Formula & Symmetry & System & Functional & Result \\
\hline
MnGeF₄ & C2/c & - & GGA-PBEsol & atomic volume 13.3 Å³ per atom \\
Ti4Al3 & P6/mmm & +2% uniaxial strain along [11-20] & GGA-PBEsol & average DOS within approximately ±0.2 eV of the Fermi level 0.607 states/eV per atom; strain-induced change in total energy 4.708 meV atom⁻¹; tension-positive uniaxial stress 4.601 GPa \\
ordered ZrS₀.₅Se₁.₅ & P1̄ & lattice parameters set to Sn₂SSe₃ values & r2SCAN+D3(BJ) & mean nearest-neighbour distance 2.624 Å; mean bond length between the Zr site and its 6 nearest neighbours 2.664 Å \\
ordered RbZn₀.₅Hg₀.₅F₃ & Fm3̄m & - & DFT-LDA & incompressibility 82 GPa \\